With revTPSS, we obtain for hexagonal ordered Mo0.5W0.5O2 (P-6m2, hexagonal) a theoretical bandgap of 0.42 eV.
Calculations on monoclinic ordered W0.5Mo0.5O3 (P2_1/m, monoclinic) ((001) biaxial strain, ε = +1%) with DFT-PBE yield a theoretical bandgap of 1.47 eV.
With hybrid DFT (HSE06), we obtain for cubic AgMgNSr (F-43m, cubic) (remark: doubtful: the k-points may have missed a band edge, or a crossing of bands) a theoretical bandgap of 0.22 eV.
Calculations on Cs2LiInCl6 (P4/mmm) (+1.6% biaxial strain in the (001) plane) with HSE06@PBE yield a theoretical bandgap of 2.35 eV.